First-principles data

HSE06 run on HfSnO₃ (hafnium tin oxide) (R3̄, rhombohedral) finished: formation energy = -2.59 eV per atom
r2SCAN run on BaAu4Cd2 (I4/mmm) finished: formation energy = -0.49 eV per atom
r2SCAN+D4 run on Hf₂GeN₂I₄ (Amm2, orthorhombic) finished: formation energy = -1.17 eV per atom
r2SCAN+rVV10 run on CaMn₂AsP (P2₁/m, monoclinic) finished: formation energy = -0.94 eV per atom
r2SCAN+rVV10 run on Bi₄OI (P3̄m1, trigonal) finished: formation energy = -0.44 eV per atom
r2SCAN+rVV10 run on LiB₂CN (Pmma, orthorhombic) finished: formation energy = -0.78 eV per atom
r2SCAN+rVV10 run on TlHoS₂ (thallium holmium sulfide) (R3̄m, rhombohedral) finished: formation energy = -1.74 eV per atom
r2SCAN run on KMgAs (potassium magnesium arsenide) (P4/nmm, tetragonal) finished: formation energy = -0.85 eV per atom
r2SCAN run on intermetallic TcOsAl₂ (P4/mmm, tetragonal) finished: formation energy = -0.51 eV per atom
r2SCAN run on K₆MgO₄ (potassium magnesium oxide) (P6₃mc, hexagonal) finished: formation energy = -1.51 eV per atom
r2SCAN+rVV10 run on La₅Ge₃P (P6₃/mcm, hexagonal) finished: formation energy = -1.07 eV per atom
r2SCAN+rVV10 run on Na₂LiPr₃Cl₁₂ (sodium lithium praseodymium chloride) (P1, triclinic) finished: formation energy = -2.53 eV per atom
r2SCAN run on SrPd2Tl3 (P6/mmm) finished: formation energy = -0.28 eV per atom
r2SCAN run on Na₅H₅B₆O₁₄ (P1̄, triclinic) finished: formation energy = -2.08 eV per atom
r2SCAN run on Na₂PdTe₂ (sodium palladium telluride) (Cmc2₁, orthorhombic) finished: formation energy = -0.81 eV per atom
r2SCAN run on YAgS₂ (yttrium silver sulfide) (P3₁21, trigonal), spin polarization neglected finished: formation energy = -1.55 eV per atom
LDA run on SnO2 (C2/m) finished: formation energy = -1.92 eV per atom [expt.: SnO2 (tetragonal, P42/mnm): formation enthalpy = -577.63 kJ/mol (298 K)]
r2SCAN run on Mg2InSbO6 (R3) finished: formation energy = -2.25 eV per atom
HSE06 run on cubic Cs₃Sb (Fm3̄m, cubic) finished: formation energy = -0.39 eV per atom
r2SCAN run on Nb₆SnTe (niobium tin telluride) (Pm3̄, cubic) finished: formation energy = -0.28 eV per atom
r2SCAN run on intermetallic Hf₆Al₇ (R3̄m, rhombohedral) finished: formation energy = -0.49 eV per atom
r2SCAN+rVV10 run on RbGaSiF₆ (F4̄3m, cubic) finished: formation energy = -3.04 eV per atom
r2SCAN run on tetragonal NaAlH₄ finished: formation energy = -0.21 eV per atom [expt.: formation enthalpy = -27 kcal/mol (298 K, crystalline)]
r2SCAN+rVV10 run on CuTeSeCl (P21/c) finished: formation energy = -0.40 eV per atom